Simulation summary

* CdZrF$_{6}$ (R-3): MS-B86bl E$_{f}$ -3.0 eV atom⁻¹
* Ta$_{4}$WSSe$_{9}$ (R3m): r2SCAN+rVV10 E$_{f}$ -0.9 eV atom⁻¹
* SrZrTeO6 (P312): DFT-PBEsol E$_{f}$ -2.4 eV atom⁻¹
* CeRuSbO (P4/nmm): DFT-HSE06 E$_{f}$ -2.0 eV atom⁻¹
* GeMoSe$_{3}$Te (Pm): SOGGA11 (remark: doubtful: it includes the strain energy of another functional's geometry) E$_{f}$ -0.1 eV atom⁻¹
* CoNi$_{5}$Te$_{8}$ (F-43m): SevenNet-l3i5 (machine-learned potential) E$_{f}$ -0.2 eV atom⁻¹
* In$_{3}$P$_{2}$Sb (I4/mmm): DFT-PBEsol E$_{f}$ 0.0 eV atom⁻¹
* Fe4Co8SiGe3 (Pm-3m): PET-OMat-S (machine-learned potential) E$_{f}$ -0.2 eV atom⁻¹
* CO$_{2}$ (R-3c): GAM (remark: doubtful: it includes the strain energy of another functional's geometry) E$_{f}$ -1.3 eV atom⁻¹
* Ti3TaRu3Co (P4mm): TM (remark: doubtful: it includes the strain energy of another functional's geometry) E$_{f}$ -0.6 eV atom⁻¹
* LiBi (R-3m): DFT-PBEsol E$_{f}$ -0.4 eV atom⁻¹
* NiFe (P4$_{2}$/mmc), started as Pmmm: SevenNet-l3i5 (machine-learned potential) E$_{f}$ -0.1 eV atom⁻¹
* Li2Nb2Se3S (P3m1): DFT-r2SCAN E$_{f}$ -1.3 eV atom⁻¹
* ordered Sn$_{0.5}$Ge$_{0.5}$AlP$_{2}$ (Fmm2): WC (remark: doubtful: it includes the strain energy of another functional's geometry) E$_{f}$ -0.2 eV atom⁻¹
* Li$_{3}$LaAs$_{2}$ (P-3m1): DFT-PBEsol E$_{f}$ -1.0 eV atom⁻¹
* Li$_{2}$HPS$_{4}$ (P1): DFT (LDA) (remark: doubtful: it includes the strain energy of another functional's geometry) E$_{f}$ -0.8 eV atom⁻¹
* Mn$_{3}$Cr$_{3}$Ge$_{2}$ (R32): DFT (LDA) (remark: doubtful: it includes the strain energy of another functional's geometry) E$_{f}$ -0.1 eV atom⁻¹
* WNi (Pmma): PET-OMat-S (machine-learned potential) E$_{f}$ 0.0 eV atom⁻¹
* W$_{5}$VN$_{6}$ (P3m1): MACE-MPA-0 (machine-learned potential) E$_{f}$ -0.3 eV atom⁻¹
* Ru$_{3}$WGe$_{4}$ (R3): DFT-PBEsol E$_{f}$ -0.2 eV atom⁻¹
* LaCuSeSO$_{8}$ (P3m1): DFT-PBEsol E$_{f}$ -1.5 eV atom⁻¹
* ordered Hf$_{0.5}$Zr$_{0.5}$In$_{3}$ (P4/mmm): vdW-DF-cx (remark: doubtful: it includes the strain energy of another functional's geometry) E$_{f}$ -0.2 eV atom⁻¹
* Rb$_{2}$Li$_{2}$ZrS$_{4}$ (P1): optB88-vdW (remark: doubtful: it includes the strain energy of another functional's geometry) E$_{f}$ -1.6 eV atom⁻¹
* ordered Cd$_{0.5}$Mg$_{0.5}$Se$_{0.5}$Te$_{0.5}$ (R3m): SG4 E$_{f}$ -0.7 eV atom⁻¹